Computed values

Formula; Space group; Functional; Magnetic moment [μB/atom]
MgGaAlS₄; I4̄; DFT (r2SCAN); 0.0
Nb2CBi2; R-3m; r²SCAN+D4; 0.0
Cs₁₆Ag₈LaSc₇Br₄₈; Fm3̄m; HSEsol; 0.0
Sr2ZnTeO6; P21/c; DFT (r2SCAN); 0.0